| Compound | Case | Theory | Remark | ⁶⁷Zn quadrupolar coupling constant C_Q [MHz] |
|---|---|---|---|---|
| a-InZnO (In:Zn = 1:5) | Zn atom (bonded to 5 O; 3.79 Å from the defect) at interstitial H (charge -1; as H on metal; nearest metals In at 1.8 Å, Zn at 1.8 Å, Zn at 2.8 Å, Zn at 2.9 Å and Zn at 3.0 Å) | LAK on r²SCAN geometries | such values missed their lab check; a learned potential made the glass; usually not the lowest form at this charge | 34.2 |